First-principles data

crystal & space group & method & result \\
\hline
OsInGa2 & Pmn21 & r2SCAN meta-GGA & mass per unit volume 9.48 g cm⁻³; energy above the convex hull of competing phases 16 meV/atom; cohesive energy E_c 4.26 eV per atom \\
elpasolite Cs2NaLaF6 & - & r2SCAN meta-GGA & incompressibility 35 GPa \\